Computed values

[TASK] V_O + 2H defect close to the β-Ga2O3(-201)/amorphous SiO2 interface, 1.0 Å deep, β-Ga2O3 side of interface 1 (remark: one site in one model; one charge is only metastable; the passivant doesn't stay bonded at the defect; includes a wider rearrangement of the stack; its depth differs with its charge; the same calculation in HSE06 missed its lab check): (+3/+2) charge transition level above the VBM of β-Ga2O3 = -0.03 eV
[TASK] an O vacancy with added N near the interface of amorphous Al2O3 on β-Ga2O3(-201), 0.7 Å into the amorphous Al2O3 from interface 2 (remark: one site in one model; a metastable level in HSE06; the glass itself may hold the carrier; the defect moves or rebonds away from this site; includes a wider rearrangement of the stack; the same calculation in HSE06 missed its lab check): (+3/+2) charge transition level above the VBM of β-Ga2O3 = 0.96 eV